Simulation summary

| Compound | Case | Method | Remark | Result |
|---|---|---|---|---|
| Zn(C2H5)* → Zn* + C2H5* on Rh(111) | - | harmonic transition-state theory on RPBE//rev-vdW-DF2 | - | decadic logarithm of the forward rate coefficient in s⁻¹ at 200 °C 3.3; decadic logarithm of the forward rate coefficient in s⁻¹ at 300 °C 4.8; decadic logarithm of the forward rate coefficient in s⁻¹ at 400 °C 5.9; log₁₀(k_−1/s⁻¹), reverse step, per site with θ = 1 for each reacting adsorbate, T = 300 °C 8.2 |
| the reaction MoO2Br2* → MoOBr2* + O* on Mo(110) precovered with 10.7 NH per nm² | 1.12 nm² cell | harmonic transition-state theory on rev-vdW-DF2 | this method missed its lab check on clean surfaces' barriers; the layer rearranges into a higher form than its reference, and a lower one may exist; no saddle, and the path may rise further; may be too fast, as any rise to the separated fragments isn't counted | decadic logarithm of the forward rate coefficient in s⁻¹ at 200 °C 6.7; decadic logarithm of the forward rate coefficient in s⁻¹ at 300 °C 7.7; decadic logarithm of the forward rate coefficient in s⁻¹ at 400 °C 8.4; log₁₀ of the reaction probability per gas-surface collision at 300 °C, without blocking by the layer 0.0 |
| decomposition of surface-bound H2 to 2 surface-bound hydrogen atoms on the Ir(211) facet | - | harmonic transition-state theory on RPBE//rev-vdW-DF2 | it probably has a faster way to split; the saddle is mainly another motion than the bond's breaking | decadic logarithm of the forward rate coefficient in s⁻¹ at 200 °C 9.0; decadic logarithm of the forward rate coefficient in s⁻¹ at 300 °C 9.4; decadic logarithm of the forward rate coefficient in s⁻¹ at 400 °C 9.6; log₁₀(k_−1/s⁻¹), reverse step, per site with θ = 1 for each reacting adsorbate, T = 300 °C 0.9; log₁₀ of the surface reaction probability per collision from the gas phase at 300 °C -2.9 |
| the reaction C6H6* + O* → cyclo[CCHCHCHCHCH]* + OH* on Ru(0001) | - | harmonic transition-state theory on r2SCAN+rVV10//rev-vdW-DF2 | the same calculation in rev-vdW-DF2 missed its lab check on barriers | log10 of the forward rate coefficient in s⁻¹ per surface site at 200 °C, for unit coverages of the reactants -7.0; log10 of the forward rate coefficient in s⁻¹ per surface site at 300 °C, for unit coverages of the reactants -3.5; log10 of the forward rate coefficient in s⁻¹ per surface site at 400 °C, for unit coverages of the reactants -1.1; log₁₀(k_−1/s⁻¹), reverse step, per site with θ = 1 for each reacting adsorbate, T = 300 °C 5.5 |
| CH2C(CH)CH2(a) → CH2C(C)CH2(a) + H(a) on the Si-terminated (112) face of the tetragonal polymorph of MoSi2 | - | harmonic transition-state theory on r2SCAN+rVV10//rev-vdW-DF2 | the same calculation in rev-vdW-DF2 missed its lab check on barriers | decadic logarithm of the forward rate coefficient in s⁻¹ at 200 °C 0.6; decadic logarithm of the forward rate coefficient in s⁻¹ at 300 °C 3.0; decadic logarithm of the forward rate coefficient in s⁻¹ at 400 °C 4.6; log₁₀(k_−1/s⁻¹), reverse step, per site with θ = 1 for each reacting adsorbate, T = 300 °C 0.8 |
| reaction SiH2N(CH3)2* → N(CH3)2* + SiH2* on Si/Ti-terminated C54-TiSi2(131) (axes a < b < c) | - | harmonic transition-state theory on r2SCAN+rVV10//rev-vdW-DF2 | the same calculation in rev-vdW-DF2 missed its lab check on barriers | decadic logarithm of the forward rate coefficient in s⁻¹ at 200 °C 10.0; decadic logarithm of the forward rate coefficient in s⁻¹ at 300 °C 10.6; decadic logarithm of the forward rate coefficient in s⁻¹ at 400 °C 11.0; log₁₀(k_−1/s⁻¹), reverse step, per site with θ = 1 for each reacting adsorbate, T = 300 °C 9.5 |